Simulation summary

third TS of the aqueous In(OH)2(H2O)-PH2 + HF reaction (In-P bond-breaking pathway, cluster model of InP), 2 further explicit waters, etchant at 1 mol/L, a path on which the metal first binds the new group; at this point: In-P breaks by ωB97M-V/SMD//B3LYP-D4 => In(central)–P(leaving) Wiberg index 0.14, IAO partial charge of the central In 1.58 e, IAO charge on the leaving P 0.08 e